bare RuAl(110), surface Ru atom (bonded to 6 Al and 4 Ru, and to Si of the adsorbate; 0.1 Å above the adsorbate-free surface's top heavy atom) beside reacted SiH2 (split into SiH (on Ru) and H (on Ru)), coverage 1.00 per nm² / RPBE ΔSCF on r²SCAN+rVV10 geometries (remark: its lab check passed, but had no case like this; other products may be lower) / Ru 3d5/2 relative binding energy (substrate line set to zero): 0.20 eV
amorphous SiO2 with 4.1 OH groups/nm², Ru atom (in a molecule with no bond to the surface; bonded to 7 C) of intact adsorbed tricarbonyl(1,3-cyclohexadiene)ruthenium, coverage 0.69 per nm² / PBEsol ΔSCF on r²SCAN+rVV10 geometries (remark: not checked against measurements; one small patch, and a learned potential made the glass; the surface is metastable, as it has a lower form; less sure for a transition metal in a compound) / core-level Ru 3d5/2 binding-energy shift (relative to Ru bonded to 7 C in gaseous Ru(chd)(CO)3): -0.33 eV
pristine Ru(0001), Ru atom (in C8H8O2Ru; bonded to 6 C, and to 2 Ru of the surface) of reacted tricarbonyl(1,3-cyclohexadiene)ruthenium (split into C8H8O2Ru (on Ru) and CO (on Ru)), coverage 0.99 per nm² / r²SCAN ΔSCF on r²SCAN+rVV10 geometries (remark: not checked against measurements; other products may be lower; less sure for a transition metal in a compound) / core-level Ru 3d5/2 binding-energy shift (relative to Ru bonded to 7 C in gaseous Ru(chd)(CO)3, after adding the adsorbate-free surface's work function): -2.25 eV / initial-state part of the Ru 3d5/2 shift (relative to Ru bonded to 7 C in gaseous Ru(chd)(CO)3, after adding the adsorbate-free surface's work function): 0.35 eV / final-state (screening) part of the Ru 3d5/2 shift (relative to Ru bonded to 7 C in gaseous Ru(chd)(CO)3, after adding the adsorbate-free surface's work function): -2.60 eV
bare α-Al2O3(0001), Ru atom (bonded to 10 C, and to Al of the surface) of intact adsorbed RuCp2, coverage 0.73 per nm² / HSE06 ΔSCF on r²SCAN+rVV10 geometries (remark: not checked against measurements; less sure for a transition metal in a compound) / core-level Ru 3d5/2 binding-energy shift (relative to Ru bonded to 10 C in gaseous RuCp2): 0.51 eV
pristine W(110), Ru atom (bonded to 4 W of the surface) of reacted RuO4 (split into Ru (on W) and 4 × O (on W)), coverage 0.88 per nm² / r²SCAN ΔSCF on r²SCAN+rVV10 geometries (remark: not checked against measurements; other products may be lower; less sure for a transition metal in a compound) / Ru 3d5/2 chemical shift from ruthenium bonded to 4 O in the free RuO4 molecule, vacuum-referenced by adding the adsorbate-free surface's work function: -11.79 eV / Ru 3d5/2 BE shift due to initial-state effects, relative to Ru with bonds to 4 O in RuO4 vapor, with the adsorbate-free surface's WF added: -7.56 eV / Ru 3d5/2 binding-energy shift due to final-state effects, relative to ruthenium bonded to 4 oxygen atoms in gaseous RuO4, after adding the work function of the surface without adsorbates: -4.23 eV
bare Rh(111), Ru atom (in O3Ru; bonded to 3 O, and to Rh of the surface) of reacted RuO4 (split into O3Ru (on Rh) and O (on Rh)), coverage 1.01 per nm² / PBEsol ΔSCF on r²SCAN+rVV10 geometries (remark: not checked against measurements; other products may be lower; less sure for a transition metal in a compound) / Ru 3d5/2 chemical shift from ruthenium bonded to 4 O in the free RuO4 molecule, vacuum-referenced by adding the adsorbate-free surface's work function: -7.82 eV
gaseous bis(ethylcyclopentadienyl)ruthenium (Ru(EtCp)2), Ru atom (bonded to 10 C), isolated molecule / RPBE ΔSCF on r²SCAN+rVV10 geometries (remark: its lab check passed, but lacked some of these elements; less sure for a transition metal in a compound) / core-level Ru 3d5/2 binding-energy shift (relative to Ru bonded to 10 C in gaseous RuCp2): -0.29 eV